DFT results

r2SCAN+rVV10 predicts that orthorhombic Y5In2O (Pnma) has a formation energy of -1.11 eV per atom.
HSE06 gives monoclinic SrLa2WO7 (P21/c) a formation energy of -3.08 eV per atom.